According to rMS-RPBEl, an eta-Ti3N2(11-20) slab (8.9 Å thick film) has a work function of 2.8 eV.
According to vdW-DF3-opt2, a La4GeP2(110) slab (space group Cmcm) (8.1 Å thick film) has a work function of 2.7 eV.
According to DFT-PBEsol, an intermetallic Be2Ru(10-10) slab (space group P63/mmc) (3.7 Å thick film) has a work function of 4.7 eV.
According to DFT-PBEsol, a marcasite-type NiSe2(001) slab (space group Pnnm) (3.6 Å thick film) has a work function of 4.8 eV.
According to BEEF-vdW, the (010) surface of LaCo2Zn5 (space group Immm) (7.2 Å film) has a work function of 4.2 eV.
At the DFT-PBEsol level, the (010) face of Fe2HfSi2 (iron hafnium silicide) (space group Pbcm) (6.9 Å thick film) (remark: doubtful) shows a work function of 4.2 eV.
At the HISS level, a slab cut parallel to the (101) plane of intermetallic LaSc5Zn4 (~10 Å thick, indexed on the ordered crystal's axes, outermost Sc replaced by Mg) shows a work function of 3.5 eV.
According to DFT (r2SCAN), the (110) surface of MgLa2N2 (space group I4/mmm) (10.6 Å film) has a work function of 2.3 eV.